Calculated properties

monoclinic Os3As2S4 (P2_1/c)
functional: HSE06 hybrid DFT
calculated band-gap energy: 1.39 eV

tetragonal CaGa2SiAs4 (I-42m)
functional: r2SCAN meta-GGA
volume per atom: 24.8 Å³/atom

orthorhombic Ti3NbN4 (Cmmm)
functional: r2SCAN meta-GGA
magnetic moment: 0.00 μB/atom

orthorhombic VGaGe (Fdd2)
functional: r2SCAN meta-GGA
magnetic moment: 0.00 μB/atom

pseudocubic cadmium indium selenide
functional: r2SCAN+rVV10
crystallographic density Dx: 5.45 g/cc
formation energy with respect to competing phases: -22 meV atom⁻¹
cohesive energy per atom: 3.19 eV atom⁻¹
measured: density 5.54 g/cm³ (tetragonal pseudocubic)

monoclinic Be2Al5Si2As9 (C2), gallium incorporated on the silicon sublattice
functional: derived from HSE06, and from a hydrogen-like model (on r2SCAN's band mass), and from the study of a defect (r2SCAN, against HSE06's band edges)
formation energy of the ionized Ga dopant with the Fermi level at the valence band maximum: -0.57 eV

inverse spinel dimagnesium titanate (Imma)
functional: r2SCAN meta-GGA
shear modulus μ: 79 GPa
elastic modulus: 204 GPa

2H-LiTaS2
functional: r2SCAN meta-GGA
magnetic moment: 0.00 μB/atom